Within r2SCAN+rVV10, the reaction PH3(g) → PH2* + H* (dissociative adsorption) at the two atoms of one dimer (bare Ge and bare Ge) on clean Si(001)-(2×1) with its surface layer replaced by Ge (slab model with a 2.36 nm² lateral cell) is found to have a P-Ge distance at the transition state (a bond that the reaction forms) of 2.35 Å, a H-Ge distance at the transition state (a bond that the reaction forms) of 1.94 Å, a P-H distance at the transition state (a bond that the reaction breaks) of 1.64 Å and a lower bound on the transition state's imaginary frequency of 900 cm-1.